Be/AlP(110) metal-semiconductor junction by r²SCAN => energy per unit interface area 1.85 J/m2
BaSi/Si(110) metal-semiconductor junction, with Al segregation by r²SCAN => energy per unit interface area 0.52 J/m2
TaRu/AlGaN<sub>2</sub>(10-10) metal-semiconductor junction by r²SCAN => energy per unit interface area 1.26 J/m2
YSb/Si(111) metal-semiconductor junction by r²SCAN => energy per unit interface area 0.72 J/m2
RhSi/CdTe(001) metal-semiconductor junction by r²SCAN => energy per unit interface area 1.16 J/m2
ScP/GaAs(110) metal-semiconductor junction by r²SCAN => energy per unit interface area 0.52 J/m2
Rh<sub>2</sub>P/diamond(110) metal-semiconductor junction by r²SCAN => energy per unit interface area 4.20 J/m2
LaCu2 on InAs(001) by r²SCAN => energy per unit interface area -1.17 J/m2
YIn3 on InP(001) by r²SCAN => energy per unit interface area 0.20 J/m2
YB<sub>12</sub>/F-terminated diamond(110) metal-semiconductor junction by r²SCAN => energy per unit interface area -2.63 J/m2
Sc<sub>2</sub>Sb/SiGe(100) metal-semiconductor junction by r²SCAN => energy per unit interface area 0.04 J/m2
NbIr<sub>3</sub>/BAs(110) metal-semiconductor junction by r²SCAN => energy per unit interface area 1.66 J/m2
LaZn<sub>4</sub>/GaN(000-1) metal-semiconductor junction by r²SCAN => energy per unit interface area 1.24 J/m2
PtGe<sub>2</sub>/BP(001) metal-semiconductor junction by r²SCAN => energy per unit interface area 1.08 J/m2
YGa/ZnTe(001) metal-semiconductor junction by r²SCAN => energy per unit interface area -1.53 J/m2
Nb<sub>3</sub>Pt/GaSb(100) metal-semiconductor junction by r²SCAN => energy per unit interface area 0.78 J/m2
Sr/CdSe(10-10) metal-semiconductor junction by r²SCAN => energy per unit interface area -4.40 J/m2
Mo3Ga on c-BN(110) by r²SCAN => energy per unit interface area 4.24 J/m2
Li/GaAs(100) metal-semiconductor junction by r²SCAN => energy per unit interface area -2.30 J/m2
TaRh<sub>3</sub>/Ga<sub>2</sub>AsP(001) metal-semiconductor junction by r²SCAN => energy per unit interface area 0.15 J/m2
YIn<sub>3</sub>/AlN(000-1) metal-semiconductor junction by r²SCAN => energy per unit interface area 1.50 J/m2
Ti<sub>3</sub>Cu<sub>4</sub>/3C-SiC(110) metal-semiconductor junction by r²SCAN => energy per unit interface area 1.02 J/m2
WSi2 on Si(111), with segregated Ir by r²SCAN => energy per unit interface area 1.20 J/m2
CoSi2 on 3C-SiC(001) by r²SCAN => energy per unit interface area 2.08 J/m2
ScNi2 on Ga2AsSb(110) by r²SCAN => energy per unit interface area 0.13 J/m2
Ta2Co on GaAs(001) by r²SCAN => energy per unit interface area 0.87 J/m2
BaGe/GaAs(110) metal-semiconductor junction by r²SCAN => energy per unit interface area -0.44 J/m2
Re<sub>2</sub>P/AlGaN<sub>2</sub>(000-1) metal-semiconductor junction by r²SCAN => energy per unit interface area 2.30 J/m2
Zr<sub>3</sub>Cu<sub>4</sub>Si<sub>2</sub>/ZnTe(001) metal-semiconductor junction by r²SCAN => energy per unit interface area 0.57 J/m2
ScPd<sub>2</sub>Ga/CdTe(001) metal-semiconductor junction by r²SCAN => energy per unit interface area 0.31 J/m2
V<sub>3</sub>Si/Si(100) metal-semiconductor junction, with Mo segregation by r²SCAN => energy per unit interface area 1.03 J/m2
Sc<sub>5</sub>Sn<sub>3</sub>/6H-SiC(0001) metal-semiconductor junction by r²SCAN => energy per unit interface area 1.60 J/m2